First-principles data

| Compound | Symmetry | System | Functional | Remark | Result |
|---|---|---|---|---|---|
| gas-phase dissociative ionization e⁻ + BMe(NEtMe) → BMe + NEtMe⁺ (rearranged) + 2 e⁻ | - | - | r²SCAN-D4//ωB97X-D3(BJ) | not checked against measurements | thermodynamic energy threshold E_thr at 0 K 9.67 eV |
| N-for-O substitution in amorphous In-Zn oxide with 1 In to every 3 Zn | - | at an O site with original bond lengths of 1.96, 1.96 and 1.99 Å (Zn–O) and 2.18 Å (In–O) | HSE06 | a learned potential made the glass; not checked against measurements, and a related check on crystals missed; one site in one model; may include the glass's own relaxation | trap level Et − Ev (1+/1−) 1.30 eV |
| vacancy-compensated Lu-doped Pca2₁ Hf0.5Zr0.5O2, Lu on 12.5% of cation sites and vacancies on 3.12% of O sites | - | no applied stress, random alloy modelled by one Hf14Zr14Lu4O62 SQS, single-domain, axis convention: 1 the longest axis, 3 parallel to P on the fluorite-referenced branch | PBEsol | not checked against measurements | stiffness tensor element c44 69 GPa; stiffness tensor element c55 59 GPa; stiffness tensor element c66 94 GPa |
| NH2 on an isolated monolayer of MoS2 | - | not dissociated, surface concentration 0.72E14 cm-2 | r²SCAN+rVV10 | - | surface deformation energy 0.00 eV; E_def(adsorbate) 0.00 eV; ΔE_int of the deformed adsorbate and slab -0.18 eV; non-local dispersion part of the adsorption energy -0.10 eV; ΔZPE_ads 0.06 eV; highest normal-mode wavenumber of the adsorbate in the harmonic approximation 3448 1/cm |
| cubic trinickel aluminide (Ni3Al) | #221 | V_Ni–H complex, nearest neighbors of H: 5 Ni | r2SCAN | run without spin, though r2SCAN would give the crystal moments; rough, from a coarse k-mesh | relaxation volume ΔV_rel -1.2 Å³ |
| gaseous MnOCl2⁻ | - | quintet, anion of: dichlorooxomanganese | ωB97X-D3(BJ) | - | E_ZPE 0.092 eV |
| isolated neutral Li–W atom pair | - | lowest-lying state found, central collision (b = 0), energy in the centre-of-mass frame | scalar-relativistic ωB97M-V | not checked against measurements; lacks spin-orbit coupling, which matters here | distance of closest approach at 1 eV 1.749 Å; distance of closest approach at 3 eV 1.579 Å; distance of closest approach at 10 eV 1.246 Å; distance of closest approach at 30 eV 0.996 Å; distance of closest approach at 100 eV 0.741 Å |
| bare TiN(100) | - | ordered monolayer of the thiol C12H26S (R-SH → RS* + ½ H2, R = dodecyl), 4.48 molecules per nm², 2 per cell | optB88-vdW on rev-vdW-DF2 geometries | not checked against measurements; noisy by about 0.05 eV | work function Φ of the uncoated substrate 3.18 eV |